First-principles data

SiO<sub>2</sub>(101) (α-cristobalite, single SiOH: 4.9 nm⁻²), C atom (in C4H10AlO; bonded to 3 H and C; one of 2 alike) of the adsorbed product of the step O-H* + AlMe2(OiPr) → O-AlMe(OiPr)* + CH4, at a coverage of 0.61/nm² by r2SCAN ΔSCF on r2SCAN+rVV10 geometries (remark: its lab check passed, but had no case like this; the product may have lower forms) -> binding energy E<sub>b</sub> of the carbon 1s level with respect to the vacuum level of the surface without adsorbates (calibrated to one measured line) 289.87 eV
gaseous Ga(OH)3, name: trihydroxogallium by CCSD(T)//ωB97X-D3(BJ) (remark: not checked against measurements) -> vertical ionization energy 11.90 eV, adiabatic ionization potential 11.11 eV, adiabatic electron affinity 0.52 eV, first VDE of the corresponding monoanion 1.96 eV
Si0.5Ge0.5(100)-(2×1), with one Cl on each dimer atom versus amorphous SiO2 with 4.1 OH per nm², initial uptake of SiHCl3 with no inhibitor, at 10 Pa precursor by transition-state theory on rev-vdW-DF2//r2SCAN+rVV10 (no better than guessing on published processes) (remark: this method missed its lab check on sticking probabilities; first steps on ideal surfaces, not a film's selectivity; one patch of a glass that a learned potential made; the limits are for a further step that takes 1 s or no time; the slab has a lower form; this approach missed its lab check on selectivity; uptake on Cl-terminated SiGe may be too low) -> lower limit of [log10 R<sub>uptake</sub>(Cl-terminated SiGe) − log10 R<sub>uptake</sub>(SiO<sub>2</sub>)] at 400 °C -19.1, lower limit of [log10 R<sub>uptake</sub>(Cl-terminated SiGe) − log10 R<sub>uptake</sub>(SiO<sub>2</sub>)] at 500 °C -18.2, lower limit of [log10 R<sub>uptake</sub>(Cl-terminated SiGe) − log10 R<sub>uptake</sub>(SiO<sub>2</sub>)] at 600 °C -17.5, log10 relative uptake rate on Cl-terminated SiGe vs. SiO<sub>2</sub> at 400 °C (upper limit) -7.5, log10 relative uptake rate on Cl-terminated SiGe vs. SiO<sub>2</sub> at 500 °C (upper limit) -6.4, log10 relative uptake rate on Cl-terminated SiGe vs. SiO<sub>2</sub> at 600 °C (upper limit) -5.5
amorphous In-Ga-Zn-O (In:Ga:Zn = 1:1:2), O atom (bonded to 1 In and 3 Zn; 3.87 Å from the defect) at interstitial H (charge -1; as a hydroxyl; nearest metals Zn at 2.6 Å, Zn at 2.6 Å, Ga at 2.6 Å, Ga at 2.6 Å and In at 2.9 Å) by r²SCAN (remark: such values missed their lab check; a learned potential made the glass; metals trap two of the electrons, and in HSE06 such forms are almost never as stable as charge +1; includes a lasting rearrangement of the glass) -> C_Q(¹⁷O) -3.47 MHz, EFG asymmetry parameter η 0.56